Crystal; System; Theory; Remark; Calculated centroid of the Bi s-derived gap state above the VBM [eV]; Calculated bismuth s gap-level bottom, from the VBM [eV]; Calculated top of the Bi s level in the gap above the valence band edge [eV]; Filling of the Bi s level in the gap [%]; Percentage of the Bi s defect level within the gap projected onto Bi [%]
β-Ga2O3 (space group C2/m) doped with 1.6×10²¹ cm⁻³ Bi (4.17% substitution on the Ga sublattice); ordered neutral dopants, site CN = 6 (O neighbors), undoped-host lattice (r2SCAN), site sym. m, w/o SOC; r²SCAN; not checked against measurements; 1.35; 1.18; 1.42; 100; 28